DFT results

Task: estimate the r2SCAN with HSE06 band edges result for ruthenium at an interstitial site in Si2CN4 (No. 41) (remark: a lower state may be missing; the carriers may be the host's own; a charge may not be stable).
Answer: lowest stable charge -4 e

Q: What does PBEsol on r2SCAN geometries give for an iron-for-zirconium substitution in ZrN (No. 225) (remark: not checked against measurements)?
A: The solution energy (against bulk Fe and bulk Zr) is 4.14 eV.

Q: What does DD-r2SCAN + one-dimensional multiphonon theory with HSE06 coupling give for the hydrogen-tantalum pair (H_i–Ta_Hf) in HfZrO4 (No. 7) (N↑ − N↓ equivalent to 1 μB at q = +1 and 0 μB at q = 0, higher-lying local minimum at q = +1) (remark: one charge is never the lowest (negative U); a lower electronic state was found; one vibration describes it poorly; the host also self-traps holes; such values missed their lab check badly, and real capture can be far faster)?
A: The direct multiphonon capture cross-section at 300 K (hole capture at charge 0) is 3.3e-18 cm².

Q: What does r2SCAN+rVV10 give for the reaction Si-O + HBr → Si-Br + H-O of one molecule with one Si-O bond in B- and P-doped silica glass with B:P:Si = 3:2:14 (simulated as Si28B6P4O75) (at one 1.62 Å bond picked for a low transition state, with the attacked Si bonded to 4 O, and the leaving O to 1 B and 1 Si at an angle of 123° to the bond, at the transition state) (remark: the glass is a bond-switching model; a higher saddle may lie on the way)?
A: The distance from the attacked Si to the leaving O is 2.26 Å, the distance from the attacked Si to the molecule's Br is 2.28 Å, the distance from the molecule's Br to the transferred H is 2.36 Å and the distance from the leaving O to the transferred H is 0.97 Å.